Simulation summary

HSE06 hybrid DFT predicts that an O vacancy near the interface of amorphous HfO2 on amorphous InGaZn4O7 (0.6 Å into the amorphous InGaZn4O7 from interface 1) (remark: one site in one model; one charge is only metastable; the glass itself may hold the carrier; the defect moves or rebonds away from this site; a lower state of another sort isn't counted; a lower structure may be missing; this method missed its lab check) has a thermodynamic charge-state transition energy (+2/0) measured from the valence band top of amorphous InGaZn4O7 of 3.15 eV.
TASK gives N on O's site near the interface of amorphous Al2O3 on amorphous InGaZn4O7 (0.3 Å into the amorphous Al2O3 from interface 1, at a site bonded to 1 Al + 1 Ga + 2 Zn) (remark: one site in one model; one charge is only metastable; the glass itself may hold the carrier; includes a wider rearrangement of the stack; not converged with the cell's size; the same calculation in HSE06 missed its lab check) a thermodynamic charge-state transition energy (+3/+2) measured from the valence band top of amorphous InGaZn4O7 of -0.13 eV.